At the r2SCAN level, LiTiO₂ (I4₁/amd, #141) shows a density of 4.18 g/cm³, an E_compound − E_competing phases of -18 meV atom⁻¹, an atomization energy per atom of 5.86 eV atom⁻¹ and an electronic DOS g(E_F) of 0.26 per eV per atom. As measured, LiTiO2 (Fm-3m) has a density of 3.8 g/cm³ (powder, cubic, disordered Li and Ti).
According to r2SCAN, Sc7Cl12 (R3) has a V/N of 23.0 Å^3/atom.